Computed values

Q: What does HSE06 give for yttrium at a substitutional site (Y_Ge) in Ge (at the measured lattice, charge 0, spin 1/2, about C3v symmetry, nucleus: Ge with 3 Ge at 2.41 to 2.61 Å and 1 Y at 2.69 Å, 3.51 Å from the atom with the most spin, mean of 3 alike) (remark: this charge is never the stable one; probably depends on the cell's size; sensitive to the k-mesh)?
A: The Voronoi atomic spin population ρ is 0.059 electrons, the spin-up minus spin-down s occupation in the atom's PAW sphere is 0.006 electrons, the PAW-sphere p spin population of the atom is 0.028 electrons and the d-orbital spin population in the atom's PAW sphere is 0.001 electrons.

Q: What does PBEsol on HSE06 geometries give for F on O's site next to La on Hf's site in HfO2 (space group Pca21) (charge +1, spin 1/2, on the O site with 3 Hf at a mean 2.10 Å, about C1 symmetry, nucleus: Hf with 7 O at 2.03 to 2.26 Å, 4.01 Å from the atom with the most spin) (remark: a lower, rearranged state exists; the electron may be partly the host's own)?
A: The Voronoi atomic spin population ρ is 0.008 electrons.

Task: estimate the r²SCAN on HSE06 geometries result for chlorine on the oxygen site paired with yttrium on the zirconium site (Cl_O–Y_Zr) in baddeleyite (ZrO2) (charge -1, spin 1/2, on the O site with 3 Zr at a mean 2.09 Å, about C1 symmetry, nucleus: Zr with 7 O at 2.06 to 2.29 Å, 5.56 Å from the atom with the most spin).
Answer: Voronoi atomic spin population ρ 0.006 electrons

Task: estimate the DD-PBE0 on HSE06 geometries result for a carbon-on-silicon antisite paired with magnesium on the silicon site (C_Si–Mg_Si) in 4H-SiC (4H polytype, charge +1, spin 3/2, on the hexagonal site of Si and the quasi-cubic site of Si, about Cs symmetry, nucleus: Si with 4 C at 1.85 to 1.89 Å, 4.48 Å from the atom with the most spin, mean of 2 alike).
Answer: Voronoi atomic spin population ρ 0.006 electrons

Q: What does r²SCAN on HSE06 geometries give for potassium on the aluminum site (K_Al) in AlN (charge -1, spin 1/2, about Cs symmetry, nucleus: Al with 4 N at 1.87 to 1.90 Å, 4.48 Å from the atom with the most spin, mean of 2 alike)?
A: The Voronoi atomic spin population ρ is 0.005 electrons.

Q: What does PBEsol on HSE06 geometries give for magnesium on the silicon site paired with titanium on the silicon site (Mg_Si–Ti_Si) in beta-Si3N4 (charge -1, spin 1/2, about C1 symmetry, nucleus: Si with 4 N at 1.73 to 1.74 Å, 3.33 Å from the atom with the most spin)?
A: The Voronoi atomic spin population ρ is 0.002 electrons.

Task: estimate the PBEsol on HSE06 geometries result for nickel on the titanium site (Ni_Ti) in rutile TiO2 (space group P4_2/mnm) (charge -1, spin 1/2, about C2h symmetry, nucleus: Ni with 6 O at 1.91 to 2.05 Å, part of the defect and with the most spin).
Answer: Voronoi atomic spin population ρ 0.735 electrons

Q: What does HSE06 give for nitrogen on the oxygen site paired with a missing yttrium atom (N_O–v_Y) in cubic Y2O3 (charge -1, spin 1/2, on the Y site with 6 O at a mean 2.28 Å, about C1 symmetry, nucleus: Y with 6 O at 2.22 to 2.37 Å, 3.31 Å from the atom with the most spin) (remark: this charge is never the stable one)?
A: The Voronoi atomic spin population ρ is 0.004 electrons, the PAW-sphere p spin population of the atom is 0.001 electrons, the d-orbital spin population in the atom's PAW sphere is 0.004 electrons and the f-orbital spin population in the atom's PAW sphere is 0.001 electrons.

Q: What does r²SCAN on HSE06 geometries give for Ga on As's site next to N on As's site in zinc-blende GaAs (space group F-43m) (charge +1, spin 1/2, about C1 symmetry, nucleus: Ga with 3 As at 2.43 to 2.45 Å and 1 Ga at 2.56 Å, 2.56 Å from the atom with the most spin)?
A: The Voronoi atomic spin population ρ is 0.186 electrons.

Q: What does PBEsol on HSE06 geometries give for arsenic at a substitutional site paired with sulfur at a substitutional site (As_Si–S_Si) in Si (charge 0, spin 1/2, about Cs symmetry, nucleus: Si with 4 Si at 2.35 to 2.36 Å, 3.84 Å from the atom with the most spin, mean of 2 alike) (remark: the cell is far too small for this state)?
A: The Voronoi atomic spin population ρ is 0.009 electrons.

Q: What does r²SCAN on HSE06 geometries give for magnesium on the hafnium site paired with tungsten on the hafnium site (Mg_Hf–W_Hf) in HfZrO4 (space group Pc) (polar orthorhombic phase, Hf and Zr in alternate (001) planes, charge -2, spin 1, about C1 symmetry, nucleus: Mg with 6 O at 2.07 to 2.30 Å, part of the defect, 3.57 Å from the atom with the most spin)?
A: The Voronoi atomic spin population ρ is 0.003 electrons.

Task: estimate the HSE06 result for a tantalum interstitial (Ta_i) in corundum (Al2O3) (charge +2, spin 1/2, about Ci symmetry, nucleus: Ta with 6 O at 2.08 to 2.11 Å and 2 Al at 2.33 Å, part of the defect and with the most spin) (remark: this charge is never the stable one).
Answer: Voronoi atomic spin population ρ 0.679 electrons, spin-up minus spin-down s occupation in the atom's PAW sphere 0.071 electrons, d-orbital spin population in the atom's PAW sphere 0.692 electrons and f-orbital spin population in the atom's PAW sphere 0.001 electrons

Q: What does PBEsol on HSE06 geometries give for Cr on B's site in BN (space group F-43m) (charge -1, spin 2, about Cs symmetry, nucleus: Cr with 4 N at 1.84 to 1.87 Å, part of the defect and with the most spin)?
A: The Voronoi atomic spin population ρ is 2.972 electrons.

Q: What does r²SCAN on HSE06 geometries give for fluorine on the oxygen site paired with gallium on the tin site (F_O–Ga_Sn) in rutile SnO2 (space group P4_2/mnm) (charge +1, spin 1/2, about Cs symmetry, nucleus: F with 2 Sn at 2.14 to 2.15 Å and 1 Ga at 2.36 Å, part of the defect, 3.17 Å from the atom with the most spin)?
A: The Voronoi atomic spin population ρ is -0.001 electrons.

Task: estimate the r²SCAN on HSE06 geometries result for Be on C's site in C (space group Fd-3m) (charge 0, spin 1, about Cs symmetry, nucleus: C with 4 C at 1.50 to 1.55 Å, 1.5 Å from the atom with the most spin, mean of 2 alike, the higher in isotropic coupling's size of 2 such).
Answer: Voronoi atomic spin population ρ 0.009 electrons

Q: What does r²SCAN on HSE06 geometries give for arsenic on the gallium site (As_Ga) in GaP (charge -1, spin 1/2, about C3v symmetry, nucleus: P with 4 Ga at 2.35 to 2.36 Å, 5.39 Å from the atom with the most spin, mean of 3 alike)?
A: The Voronoi atomic spin population ρ is 0.012 electrons.

Task: estimate the r²SCAN on HSE06 geometries result for magnesium on the indium site paired with a phosphorus-on-indium antisite (Mg_In–P_In) in InP (charge 0, spin 1/2, about C1 symmetry, nucleus: In with 4 P at 2.55 to 2.60 Å, 6.38 Å from the atom with the most spin).
Answer: Voronoi atomic spin population ρ 0.010 electrons

Q: What does HSE06 give for hafnium on the lanthanum site paired with a missing lanthanum atom (Hf_La–v_La) in hexagonal La2O3 (space group P-3m1) (charge -1, spin 1/2, about C1 symmetry, nucleus: La with 8 O at 2.38 to 2.89 Å, 2.79 Å from the atom with the most spin) (remark: this charge is never the stable one; not fully relaxed)?
A: The Voronoi atomic spin population ρ is -0.009 electrons, the PAW-sphere p spin population of the atom is -0.001 electrons, the d-orbital spin population in the atom's PAW sphere is -0.004 electrons and the f-orbital spin population in the atom's PAW sphere is -0.002 electrons.

Task: estimate the r²SCAN on HSE06 geometries result for iron on the gallium site paired with lithium on the gallium site (Fe_Ga–Li_Ga) in GaN (charge +1, spin 3, about Cs symmetry, nucleus: Fe with 4 N at 1.84 to 1.95 Å, part of the defect and with the most spin) (remark: may be spin-contaminated).
Answer: Voronoi atomic spin population ρ 3.492 electrons

Q: What does DD-PBE0 on HSE06 geometries give for gallium on the silicon site paired with a lithium interstitial (Ga_Si–Li_i) in α-quartz SiO2 (space group P3_221) (charge +1, spin 1/2, about C1 symmetry, nucleus: Si with 4 O at 1.60 to 1.64 Å, 3.8 Å from the atom with the most spin) (remark: HSE06, which gave the structure, may spread the hole too far)?
A: The Voronoi atomic spin population ρ is 0.000 electrons.

Q: What does HSE06 give for nitrogen on the oxygen site paired with nitrogen on the oxygen site (N_O–N_O) in hafnon (HfSiO4) (charge -1, spin 1/2, about C1 symmetry, nucleus: Hf with 7 O at 2.10 to 2.34 Å and 1 N at 2.19 Å, 4.74 Å from the atom with the most spin) (remark: this charge is never the stable one)?
A: The Voronoi atomic spin population ρ is 0.010 electrons, the PAW-sphere p spin population of the atom is 0.001 electrons and the d-orbital spin population in the atom's PAW sphere is 0.008 electrons.